{"formula": "Rh (fcc) sigma-3 (112)[1-10] symmetric tilt grain boundary containing Zr", "case": "Γ = 1/0.71 atoms/nm²", "xc": "r²SCAN", "remark": "not checked against measurements", "FS segregation energy with the solute staying at the site exposed by cleavage, substitutional site in bulk Rh as zero (negative = bound) [eV]": -0.39}
{"formula": "Mg at the coincidence interface of Rh(111) with bcc Ta(110)", "case": "one solute atom per 0.75 nm², matched at 6:5 surface cells, rotated by 19.5°, Ta strained by -0.4% and -2.4%", "xc": "r²SCAN", "remark": "not checked against measurements; an idealized interface, with no sites tried inside the Ta; the host has moments that may be an artifact; the conductor would break within itself first", "surface segregation energy E_seg^surf relative to substitution in bulk Rh, solute on the Rh fracture surface (negative if bound) [eV]": -0.65}
{"formula": "Mg segregant at the N-terminated Rh(111)/TiN(111) coincidence interface", "case": "area per solute 1.00 nm², supercell with 16:13 surface cells, rotation angle 13.9°, in-plane strains in TiN of -0.4% and -0.4%", "xc": "r²SCAN", "remark": "not checked against measurements; an idealized interface, with no sites tried inside the TiN; the host has moments that may be an artifact", "surface segregation energy E_seg^surf relative to substitution in bulk Rh, solute on the Rh fracture surface (negative if bound) [eV]": -0.74}
{"formula": "Al at the coincidence interface of Rh(111) with Ti(0001)", "case": "one solute atom per 1.00 nm², matched at 16:13 surface cells, rotated by 13.9°, Ti strained by 1.6% and 1.6%", "xc": "r²SCAN", "remark": "not checked against measurements; an idealized interface, with no sites tried inside the Ti; the conductor would break within itself first", "surface segregation energy E_seg^surf relative to substitution in bulk Rh, solute on the Rh fracture surface (negative if bound) [eV]": -0.30}
{"formula": "Ni at the coincidence interface of Rh(111) with N-terminated WC-type TaN(0001)", "case": "one solute atom per 1.00 nm², matched at 16:13 surface cells, rotated by 13.9°, TaN strained by 1.5% and 1.5%", "xc": "r²SCAN", "remark": "not checked against measurements; an idealized interface, with no sites tried inside the TaN; the host has moments that may be an artifact; the fracture surfaces are metastable", "surface segregation energy, substitutional solute in bulk Rh to the TaN fracture surface, negative if bound [eV]": -0.08}
{"formula": "Zn at the Rh(111)/α-Al2O3(0001) coincidence interface with Al-terminated α-Al2O3", "case": "area per solute 0.75 nm², supercell with 3:1 surface cells, rotation angle 30°, in-plane strains in Al2O3 of -2.2% and -2.2%", "xc": "r²SCAN", "remark": "not checked against measurements; an idealized interface, with no sites tried inside the Al2O3; the cell's two interfaces act on each other across the thin layer; the host has moments that may be an artifact", "surface segregation energy E_seg^surf relative to substitution in bulk Rh, solute on the Rh fracture surface (negative if bound) [eV]": -0.53}
{"formula": "Ni at the coincidence-lattice interface between Rh(111) and Si-terminated 3C-SiC(111)", "case": "area per solute 0.75 nm², supercell with 4:3 surface cells, rotation angle 30°, in-plane strains in SiC of 0.7% and 0.7%", "xc": "r²SCAN", "remark": "not checked against measurements; an idealized interface, with no sites tried inside the SiC; the conductor would break within itself first", "surface segregation energy E_seg^surf relative to substitution in bulk Rh, solute on the Rh fracture surface (negative if bound) [eV]": -0.22}
{"formula": "Ta at the Rh(111)/N-terminated wurtzite AlN(000-1) coincidence interface", "case": "area per solute 0.75 nm², supercell with 4:3 surface cells, rotation angle 30°, in-plane strains in AlN of -0.1% and -0.1%", "xc": "r²SCAN", "remark": "not checked against measurements; an idealized interface, with no sites tried inside the AlN; includes a transfer of charge that parted faces wouldn't have", "surface segregation energy, substitutional solute in bulk Rh to the AlN fracture surface, negative if bound [eV]": -1.31}
{"formula": "interfacial Ge in the Rh(111)/Si3N4(0001) coincidence interface (beta polymorph of Si3N4)", "case": "area per solute 1.56 nm², supercell with 25:3 surface cells, rotation angle 30°, in-plane strains in Si3N4 of 2% and 2%", "xc": "r²SCAN", "remark": "not checked against measurements; an idealized interface, with no sites tried inside the Si3N4; the host has moments that may be an artifact; the fracture surfaces are metastable; includes a transfer of charge that parted faces wouldn't have", "surface segregation energy, substitutional solute in bulk Rh to the Si3N4 fracture surface, negative if bound [eV]": 0.81}